DFT results

With HSE, we obtain for Ag2MnSnS4 (Pmn21) a calculated smallest valence-to-conduction band separation at the same k-point of 1.71 eV. With r²SCAN, we obtain for the Ba2Ag3InSn4 (201) surface (C2, No. 5) a work function of 3.77 eV. Calculations on AgSn4 (Ccce, No. 68) with Meep, on r2SCAN yield an extinction ratio of the wire-grid polarizer at 193 nm of 4.5 dB and a wire grid polariser transmission at 193 nm of 26 %. With r²SCAN, we obtain for Gd3Tl7 (Cmmm, No. 65) an enthalpy of formation of -0.34 eV per atom. Calculations on Ca4S3 (I-43d, No. 220) with r2SCAN+rVV10 yield a mean atomic volume of 21.8 Å³/atom. With r²SCAN, we obtain for the BiScO4 (311) surface (Cmmm, No. 65) a surface energy of 0.86 J/m². Calculations on Mg2ZnAs2 (P3m1) with r²SCAN yield a mean atomic volume of 20.0 Å³/atom. Calculations on Ni7InAs2 (I4/mmm, No. 139) with r²SCAN yield a λ × mean-squared phonon energy of 80.6 meV² and a logarithmic average phonon frequency ω_log in r2SCAN, including any spin-orbit correction of 12.0 meV. Calculations on In5Se5Cl (P21/m, No. 11) with r2SCAN+rVV10 yield a calculated E_gap of 1.06 eV. Calculations on CePd5Ag2 (I4/mmm, No. 139) with r2SCAN+rVV10 yield a mass density of 11.15 g/cc, an energy relative to competing phases of -5 meV atom⁻¹, a cohesive energy per atom of 4.58 eV per atom and an electronic DOS g(EF) of 0.30 per eV per atom. Calculations on K3Au7 (Cmmm, No. 65) with r²SCAN yield a magnetic moment of 0.00 Bohr magnetons per atom. With HSE, we obtain for Li2HfN2 (P-3m1) a calculated E_gap of 2.94 eV.